[r²SCAN+rVV10] a free-standing (110) film of 8 cation layers cut from monoclinic (P21/c) HfO2, with 1 × (O added as a peroxide) on each face per 38 Å² cell (remark: not checked against measurements; the k-mesh can miss a band edge): electron affinity measured from the bulk E_C to the mean of the two surface vacuum levels = 2.06 eV
[r²SCAN-D4//PBE0-D3(BJ)] gas-phase reaction AgCp → Ag + Cp (remark: not checked against measurements): bond dissociation enthalpy, ΔH_298 = 147.5 kJ/mol
[r2SCAN meta-GGA] Ta substituting for Ni at the Σ5 (310)[001] symmetric tilt grain boundary in NiAl with the CsCl structure, energetically preferred site, 0.78 nm² of boundary area per solute atom: nearest Ni neighbor distance of the Ta solute = 2.65 Å, nearest Al neighbor distance of the Ta solute = 2.65 Å, Hirshfeld magnetic moment on the Ta solute atom = 0.00 μ_B, Voronoi cell volume of the Ta solute = 15.0 Å³
[harmonic transition-state theory on optB88-vdW//rev-vdW-DF2] the reaction Si2H6* + Cl* → SiH3SiH2* + HCl* on Si-terminated hexagonal MoSi2(10-11) (remark: the same calculation in rev-vdW-DF2 missed its lab check on barriers; a bond is so stretched that an adsorbate may be little more than its pieces): 300 °C reverse rate constant per site at unit coverages, log10(k/s⁻¹) = 2.8